First-principles data

| crystal | symmetry | case | method | remark | result |
|---|---|---|---|---|---|
| Mg4Zn3O7 | R3 | - | r²SCAN | - | lattice constant a 7.917 Å; lattice constant c 7.327 Å |
| Al6BP7 | R3m | - | r²SCAN | - | lattice constant a 3.789 Å; lattice constant c 65.39 Å |
| ScLi3B2O6 | P21/c | F on the O site (site 3 of 3), 1/24 substitution | r²SCAN | - | lattice constant a 4.769 Å; lattice constant b 5.955 Å; lattice constant c 9.442 Å; mean distance from the doped site to its nearest neighbour 1.461 Å; change in volume per atom 1.321 % |
| La2NiCuSi4 | C2 | As substituting for Si (site 4 of 4), 1 in 16 | r²SCAN | - | lattice constant a 4.285 Å; lattice constant b 16.73 Å; lattice constant c 4.119 Å; mean distance from the doped site to its 4 nearest neighbours 2.450 Å; change in volume per atom 0.727 % |
| Mn3Cr3O8 | C2/m | - | r²SCAN | not the ground state | lattice constant a 10.38 Å; lattice constant b 5.963 Å; lattice constant c 5.918 Å |
| CoFeMn6 | P4/mmm | Cr on the Fe site, 1/4 substitution | GGA-PBEsol | doubtful | lattice constant a 4.948 Å; lattice constant c 3.438 Å; mean distance from the doped site to its 12 nearest neighbours 2.487 Å; change in volume per atom 0.607 % |
| wolframite TaInO4 | P2/c | H on the O site (next to 1 In and 2 Ta), 3.12% H doping | r²SCAN | - | lattice constant a 4.864 Å; lattice constant b 5.793 Å; lattice constant c 5.176 Å; mean distance from the doped site to its 3 nearest neighbours 2.110 Å; change in volume per atom 0.463 % |
| Zn2MgN2 | P-3m1 | - | HSE06 | - | lattice constant a 3.321 Å; lattice constant c 5.718 Å; density 5.567 g/cm³; mean distance to the nearest neighbour 2.084 Å; shortest distance between two atoms 2.020 Å |
| Pd3Pt | P-6m2 | Cu on the Pt site, 1/9 substitution | r²SCAN | - | lattice constant a 2.752 Å; lattice constant c 9.095 Å; mean distance from the doped site to its 12 nearest neighbours 2.733 Å; change in volume per atom -0.601 % |
| gamma-Ni2SiO4 | - | Zr on the Ni site, 1/16 substitution | r²SCAN | - | lattice constant a 8.099 Å; mean distance from the doped site to its 6 nearest neighbours 2.107 Å; change in volume per atom 2.149 % |
| GaCuLa | P31m | Mg on the Cu site (next to 3 Ga and 6 La), 1/18 substitution | r²SCAN | - | lattice constant a 7.180 Å; lattice constant c 4.231 Å; mean distance from the doped site to its 9 nearest neighbours 3.055 Å; change in volume per atom 1.002 % |
| Ti6WAl5 | Cmmm | - | r²SCAN | - | lattice constant a 4.106 Å; lattice constant b 12.51 Å; lattice constant c 7.513 Å; density 5.217 g/cm³; mean distance to the nearest neighbour 2.760 Å; shortest distance between two atoms 2.729 Å |
| Pt3In | C2/m | Sn substituting for In, 1 in 8 | r²SCAN | - | lattice constant a 5.781 Å; lattice constant b 5.783 Å; lattice constant c 8.304 Å; mean distance from the doped site to its 12 nearest neighbours 2.842 Å; change in volume per atom 0.081 % |
| ordered Mg0.4Cd0.4Zn0.2Te | Cm | - | r²SCAN | - | lattice constant a 7.876 Å; lattice constant b 4.547 Å; lattice constant c 18.78 Å |
| Co2FeAl | Fm-3m | Ge substituting for Fe, 1 in 8 | r²SCAN | - | lattice constant a 5.663 Å; mean distance from the doped site to its 8 nearest neighbours 2.457 Å; change in volume per atom 0.199 % |
| BiAgCs2Br6 | I4/mmm | - | r²SCAN | - | lattice constant a 8.019 Å; lattice constant c 11.34 Å |
| Ga3In4P3As4 | Cm | Ti on the In site (next to 3 As and 1 P), 1/12 substitution | r²SCAN | - | lattice constant a 7.120 Å; lattice constant b 4.114 Å; lattice constant c 23.76 Å; change in volume per atom -0.490 % |
| Sc8P3S4 | C2/m | As on the P site (site 2 of 2), 1/6 substitution | r²SCAN | - | lattice constant a 10.45 Å; lattice constant b 10.47 Å; lattice constant c 7.388 Å; mean distance from the doped site to its 6 nearest neighbours 2.657 Å; change in volume per atom 0.766 % |
| PbBaCl4 | P4/mmm | - | HSE06 | - | lattice constant a 5.069 Å; lattice constant c 7.194 Å; density 4.370 g/cm³; mean distance to the nearest neighbour 3.080 Å; shortest distance between two atoms 3.066 Å |
| Rh2TaMg | I4/mmm | - | r²SCAN | - | lattice constant a 4.250 Å; lattice constant c 6.733 Å; density 11.22 g/cm³; mean distance to the nearest neighbour 2.711 Å; shortest distance between two atoms 2.711 Å |
| SnSSe | R3m | Sb on the Se site (site 2 of 2), 1/8 substitution | r²SCAN | - | lattice constant a 7.554 Å; lattice constant c 18.86 Å; mean distance from the doped site to its 3 nearest neighbours 2.951 Å; change in volume per atom 0.809 % |
| Nb5As4 | I4/m | - | r²SCAN | - | lattice constant a 9.892 Å; lattice constant c 3.468 Å |
| Mo2WTa2S10 | - | two-dimensional crystal | r²SCAN | - | lattice constant a 3.260 Å; lattice constant b 14.22 Å; height between the outermost atoms 3.109 Å |
| Co2CaSi2N | I4/mmm | P on the N site, 1/5 substitution | r²SCAN | - | lattice constant a 3.755 Å; lattice constant c 12.00 Å; mean distance from the doped site to its 2 nearest neighbours 2.184 Å; change in volume per atom 4.445 % |